Calculated properties

revPBE predicts that tetragonal CdPbS2 (I4/mcm, #140) (same cell size and shape as PbZnS2) has a computed band gap Eg of 0.0 eV.

HSE06 hybrid DFT predicts that tetragonal perovskite HfSrO3 has a computed band gap Eg of 5.7 eV. In experiments on HfSrO3 (cubic perovskite, Pm-3m), the band gap is 6.1 eV.

GW (G0W0@PBE) gives rock-salt CaO (Fm-3m, #225) a computed band gap Eg of 5.9 eV. In the lab, it shows a band gap of 7.0 eV.

DFT (PBEsol) gives zinc-blende GaSb (F-43m) (+1.5% biaxial strain in the (110) plane, other dimensions held) a computed band gap Eg of 0.0 eV. Experimentally, unstrained GaSb (zincblende, F-43m) has a band gap of 0.67 eV (300 K).

HSE06 hybrid DFT predicts that zinc-blende ZnS (F-43m) has a computed band gap Eg of 3.2 eV. Experimentally, it has a band gap of 3.7 eV (sphalerite, 0 K).

DFT (PBE) predicts that monoclinic AlGa2InSe6 (Cm, #8) has a computed band gap Eg of 0.5 eV.

DFT-LDA gives monoclinic Al2In2NAs3 (Pm, #6) (uniaxial [100] strain of +2.4%, laterally clamped) a computed band gap Eg of 0.0 eV.

TPSS predicts that orthorhombic Au3Mn (Cmmm, #65) (remark: not the ground state) has a computed band gap Eg of 0.0 eV.

DFT-LDA predicts that hexagonal SnMoS4 (P-6m2, #187) (remark: doubtful: the gap is so narrow that the bands may be crossed or inverted) has a computed band gap Eg of 0.1 eV.

DFT (PBEsol) gives orthorhombic Sn2SiGeO8 (Pmmm, #47) (-0.5% equibiaxial strain in (001)) a computed band gap Eg of 1.2 eV.

WC gives AlBO3 (R-3c) (on the lattice of GaBO3) a computed band gap Eg of 5.2 eV.

HSE06@PBE predicts that Zn6SeTe5 (P3m1) (+1% uniaxial strain along [1-100]) has a computed band gap Eg of 1.5 eV.

mBJ predicts that rhombohedral Ga2S3 (R-3c, #167) (+1.2% equibiaxial strain in (0001)) has a computed band gap Eg of 1.5 eV. As measured, unstrained Ga2S3 (Cc) has a band gap of 3.4 eV.

DFT (PBE) gives Co3InSnS2 (R-3m) (+1.5% biaxial strain in the (11-20) plane) a computed band gap Eg of 0.2 eV.

HSE06 hybrid DFT predicts that orthorhombic ordered GaP0.75Sb0.25 (Amm2, #38) has a computed band gap Eg of 1.0 eV.

PBE0@PBE predicts that Sn3GeSi2N8 (Pm) (+1.5% biaxial strain in the (100) plane) has a computed band gap Eg of 3.2 eV.